When the Zr–Ti complex (Zr_Hf–Ti_Hf) in baddeleyite-type HfO2 (charge -1, spin 1/2, about C1 symmetry, nucleus: Hf with 7 O at 2.04 to 2.29 Å, 3.22 Å from the atom with the most spin) is calculated with DFT-HSE06, the atomic spin population (Voronoi partitioning) is 0.000 electrons. When the Sn–Pt complex (Sn_Si–Pt_Si) in Si-I (charge -1, spin 1/2, about C1 symmetry, nucleus: Si with 1 Pt at 2.31 Å and 3 Si at 2.32 to 2.38 Å, 2.31 Å from the atom with the most spin) is calculated with r2SCAN on HSE06 geometries (remark: sensitive to the k-mesh), the atomic spin population (Voronoi partitioning) is 0.138 electrons. We ran r2SCAN on HSE06 geometries on the S–C complex (S_C–C_Si) in 4H-SiC (4H polytype, charge +1, spin 1/2, on the hexagonal site of C and the quasi-cubic site of Si, about Cs symmetry, nucleus: Si with 4 C at 1.87 to 1.89 Å, 2.61 Å from the atom with the most spin, mean of 2 alike) and found that its atomic spin population (Voronoi partitioning) is 0.032 electrons. When the vacancy–S complex (v_O–S_O) in α-quartz SiO2 (P3221, No. 154) (charge -1, spin 1/2, about C1 symmetry, nucleus: Si with 2 O at 1.66 to 1.69 Å, 1 S at 2.15 Å and 1 Si at 2.37 Å, with the most spin) is calculated with DFT-HSE06 (remark: a lower, rearranged state exists), the atomic spin population (Voronoi partitioning) is 0.328 electrons, the local s-channel spin population (PAW-sphere projection) is 0.062 electrons, the integrated p spin density inside the atomic PAW sphere is 0.060 electrons and the d-orbital spin population in the atom's PAW sphere is 0.024 electrons. We ran r2SCAN on HSE06 geometries on Ga on Hf's site next to Ta on Hf's site in HfZrO4 (Pc) (polar orthorhombic phase, Hf and Zr in alternate (001) planes, charge +1, spin 1/2, about C1 symmetry, nucleus: Ta with 7 O at 1.92 to 2.27 Å, part of the defect, 4.22 Å from the atom with the most spin) (remark: a lower, rearranged state exists) and found that its atomic spin population (Voronoi partitioning) is 0.000 electrons. We ran r2SCAN on HSE06 geometries on the Y–Ca complex (Y_Al–Ca_Al) in 2H-AlN (charge +1, spin 1, about Cs symmetry, nucleus: Y with 5 N at 2.13 to 2.96 Å, part of the defect, 4.67 Å from the atom with the most spin) and found that its atomic spin population (Voronoi partitioning) is 0.001 electrons. When the In–Fe complex (In_Ga–Fe_Ga) in wurtzite GaN (charge +1, spin 2, about Cs symmetry, nucleus: Fe with 4 N at 1.89 to 1.94 Å, part of the defect and with the most spin) is calculated with DD-PBE0 on HSE06 geometries, the atomic spin population (Voronoi partitioning) is 3.651 electrons. We ran PBEsol on HSE06 geometries on a vanadium-for-Zr substitution in monoclinic ZrO2 (P21/c, No. 14) (charge +2, spin 1/2, about C1 symmetry, nucleus: Zr with 7 O at 2.01 to 2.32 Å, 2.15 Å from the atom with the most spin) (remark: a lower, rearranged state exists) and found that its atomic spin population (Voronoi partitioning) is -0.010 electrons. We ran r2SCAN on HSE06 geometries on the N–F complex (N_O–F_O) in cubic Y2O3 (Ia-3, No. 206) (charge -1, spin 1/2, about C1 symmetry, nucleus: O with 4 Y at 2.21 to 2.29 Å, 2.25 Å from the atom with the most spin) (remark: this charge is never the stable one) and found that its atomic spin population (Voronoi partitioning) is 0.067 electrons. We ran DD-PBE0 on HSE06 geometries on a Mn-for-Al substitution in sapphire (Al2O3) (charge +1, spin 3/2, about C3 symmetry, nucleus: Al with 6 O at 1.85 to 1.96 Å, 3.28 Å from the atom with the most spin, mean of 3 alike) and found that its atomic spin population (Voronoi partitioning) is 0.002 electrons. When a Hg substitutional in diamond-cubic Ge (at the measured lattice, charge 0, spin 1, about C3v symmetry, nucleus: Ge with 4 Ge at 2.45 Å, 6.19 Å from the atom with the most spin, mean of 6 alike) is calculated with r2SCAN on HSE06 geometries (remark: the ground state is unsure; probably depends on the cell's size; sensitive to the k-mesh), the atomic spin population (Voronoi partitioning) is 0.033 electrons.